* Br6 In2 Zr1 (P-3m1): rVV10 (remark: doubtful) directionally averaged hole effective mass (harmonic mean) 0.819 m_0
* Al1 As4 B1 Ga1 In1 (Pm): r2SCAN+rVV10 (remark: doubtful) directionally averaged hole effective mass (harmonic mean) 0.153 m_0
* Ge1 Rb2 Te4 Zn1 (I-42m): optB86b-vdW directionally averaged hole effective mass (harmonic mean) 0.670 m_0
* Ba2ZrPbO6 (I4/m): r2SCAN-L (remark: doubtful) directionally averaged hole effective mass (harmonic mean) 2.723 m_0
* Ge1 Hg1 Rb2 Se4 (I-42m): DFT-LDA (remark: doubtful) directionally averaged hole effective mass (harmonic mean) 0.619 m_0
* Br3 Cl1 Cs1 Ge1 Rb1 (I4mm): DFT (PBEsol) directionally averaged hole effective mass (harmonic mean) 0.137 m_0, Voigt–Reuss–Hill shear modulus 7.44 GPa, modulus of elasticity (Hill average) 19.59 GPa, elastic stiffness c11 42.70 GPa, elastic stiffness c12 4.42 GPa, elastic stiffness c13 8.58 GPa
* Cd1 F8 Hg3 (Pm): r2SCAN+SOC directionally averaged hole effective mass (harmonic mean) 4.239 m_0, excess enthalpy over a mechanical mixture of Pnma HgF2 and Pnma CdF2 1.364 meV/atom
* Cd2 Hg2 Mg1 Se5 (R3m): r2SCAN+SOC (remark: doubtful: the gap is so narrow that the bands may be inverted) directionally averaged hole effective mass (harmonic mean) 0.096 m_0
* Hf1 O6 Sr2 Zr1 (I4/m): mBEEF directionally averaged hole effective mass (harmonic mean) 2.236 m_0
* Mg1 Se4 Zn3 (P-43m): DFT (PBEsol) directionally averaged hole effective mass (harmonic mean) 0.275 m_0, Voigt–Reuss–Hill shear modulus 23.85 GPa, modulus of elasticity (Hill average) 63.25 GPa, elastic stiffness c11 80.29 GPa, elastic stiffness c12 50.71 GPa
* Hg1 I4 In2 Sn1 (C2/m): r2SCAN meta-GGA directionally averaged hole effective mass (harmonic mean) 0.355 m_0, highest Γ-point phonon frequency of the simulation cell 106.1 cm^-1
* Ag2 S3 Se1 Si1 Sr1 (P1): DFT-LDA directionally averaged hole effective mass (harmonic mean) 0.351 m_0
* Mg1 Pb3 S5 Sn1 (R3m): TASK directionally averaged hole effective mass (harmonic mean) 0.223 m_0
* silver aluminum ditelluride (AgAlTe2) (P-4m2): DFT (PBEsol) directionally averaged hole effective mass (harmonic mean) 0.198 m_0, Voigt–Reuss–Hill shear modulus 16.44 GPa, modulus of elasticity (Hill average) 44.48 GPa, elastic stiffness c11 77.58 GPa, elastic stiffness c12 29.35 GPa
* N1 S1 Ta1 (R-3m): optPBE-vdW directionally averaged hole effective mass (harmonic mean) 2.636 m_0
* Cs1 F6 Li1 Pd1 (P312): DFT (PBEsol) (remark: doubtful) directionally averaged hole effective mass (harmonic mean) 5.622 m_0